Computed values

Cu2SnSiP4 in I-4, tetragonal / MACE-MPA-0 (machine-learned potential) / C44: 33.44 GPa / isotropic Poisson ratio (VRH): 0.345
Ga2B4As3Sb3 in P3m1, trigonal / HSE06 hybrid DFT (remark: doubtful: it includes the strain energy of another functional's geometry) / heat of formation: 0.08 eV per atom